DFT results

CdBiO₂Br (010) (P2₁/m), film thickness 4.2 Å | PBE+D3(BJ) (remark: doubtful: it includes the strain energy of another functional's geometry) | surface energy σ 0.52 J m⁻²
In₅P₂AsSb₂ (112̄0) (R3m), film thickness 4.4 Å | DFT-r2SCAN | VBM depth below vacuum 5.30 eV